Simulation summary

Task: estimate the HSE06 on r²SCAN geometries result for the F-43m CdTe host with sodium incorporated at 3.12% of the cadmium lattice positions (4.5×10²⁰ cm⁻³) (ordered neutral dopants, r2SCAN+rVV10 lattice parameters of the pristine host, spin-orbit coupling neglected) (remark: not checked against measurements).
Answer: Fermi level position below the valence band maximum 0.125 eV and conduction band minimum relative to the Fermi level 1.707 eV

Task: estimate the LAK on r²SCAN geometries result for an O atom (bonded to 2 Ga and 1 Zn; 2.60 Å from the defect) at an O vacancy holding one H (charge -1; as H on metal; the missing O was bonded to 3 Ga; nearest metals Ga at 1.2 Å, Ga at 1.8 Å, Ga at 2.8 Å, Ga at 2.9 Å and Zn at 3.5 Å) in amorphous gallium-zinc oxide (2:1 Ga:Zn) (remark: such values missed their lab check; a learned potential made the glass; metals trap two of the electrons).
Answer: oxygen-17 quadrupolar coupling C_Q 5.57 MHz

Task: estimate the RPBE ΔSCF on r²SCAN+rVV10 geometries result for a C atom (bonded to H and 2 C; one of 2 alike) of intact adsorbed (1,5-cyclooctadiene)(ethylcyclopentadienyl)iridium on clean Ir(111) surface (adsorbed at a surface density of 0.63 × 10¹⁴ per cm²) (remark: not checked against measurements; partly dissociated, with a bond stretched by over 18%; a charge-transfer final state, so the main line may lie higher).
Answer: core-level C 1s binding-energy shift (relative to C bonded to H, 2 C and Ir in gaseous Ir(EtCp)(cod), a mean over 2 such atoms, after adding the adsorbate-free surface's work function) -1.07 eV

Task: estimate the HSE06//r²SCAN+rVV10 result for the removal of one surface atom as SiBr(g) on 7.5 Br/nm² adsorbed on the initially bare 4H-SiC (11-20) surface (simulation cell with a 1.07 nm² cross-section parallel to the surface) (remark: not checked against measurements; an upper bound).
Answer: energy cost of removal at the easiest site found, with any ligands abstracted from the surface 3.47 eV

Q: What does PBEsol on HSE06 geometries give for Ti-site Mn (MnTi) in anatase titanium dioxide (charge +1, spin 2, about Cs symmetry, nucleus: O with 1 Mn at 1.94 Å and 2 Ti at 2.10 to 2.32 Å, 1.94 Å from the atom with the most spin) (remark: a lower, rearranged state exists; a state with opposed spins is lower; the ground state is unsure; not a gapped ground state in this method)?
A: The ¹⁷O A_iso is -7.09 MHz, the axial component of the ¹⁷O hyperfine tensor, (A∥ − A_iso)/2 is -23.6 MHz, the e²qQ/h for ¹⁷O is -8.18 MHz and the net unpaired spin inside the atomic Voronoi polyhedron is 0.669 electrons.

Q: What does optB88-vdW//rev-vdW-DF2 give for the reaction Ru(C6H6)(chd)* → Ru(chd)* + C6H6* on Al-terminated RuAl(100) precovered with 4.3 C2H5 per nm² (1.61 nm² cell, chd: 1,3-cyclohexadiene) (remark: the same calculation in rev-vdW-DF2 missed its lab check on clean surfaces' barriers; the barrier may be too high, as the path starts above the reactants' lowest state; the saddle has no imaginary mode on a rigid slab; the clean surface's value is doubtful)?
A: The ETS(covered) − ETS(clean), both relative to the gas phase is 0.36 eV.

Task: estimate the r²SCAN-D4/SMD//B3LYP-D4 result for the aqueous oxidation of the Si-Si bond of Si(SiH3)(OH)2-SiH3 (a cluster model of silicon) by HOCl (3 further explicit waters, etchant at 1 mol/L, one-step oxidation) (remark: this method missed its lab check).
Answer: G(reactant complex) − G(separated reactants) at 25 °C 17.2 kJ/mol, Gibbs energy of the transition state relative to the separated reactants (2 Si-O bonds form, Si-Si breaks, O-Cl breaks and 2 H transfers, 25 °C) 54.1 kJ/mol and Gibbs free energy of the product complex relative to the separated reactants at 25 °C -465.9 kJ/mol

Task: estimate the r²SCAN on HSE06 geometries result for Zn-site vanadium in wurtzite zinc oxide (charge +1, spin 1, about C3v symmetry, nucleus: O with 4 Zn at 1.97 to 2.01 Å, 3.15 Å from the atom with the most spin).
Answer: e²qQ/h for ¹⁷O 0.16 MHz and net unpaired spin inside the atomic Voronoi polyhedron 0.000 electrons